Computed values

When HI adsorbed on Si-terminated tetragonal MoSi2(112) precovered with 7.3 Si per nm² (1.24 nm² cell) is calculated with rev-vdW-DF2 (remark: an adsorbed state may be short-lived; the search may have missed a lower arrangement of the layer), the I-H bond length within the adsorbate is 1.77 Å.
When HI adsorbed on Si-terminated NiSi2(111) is calculated with rev-vdW-DF2 (remark: some starts fell apart, so it may be short-lived), the I-H bond length within the adsorbate is 1.65 Å.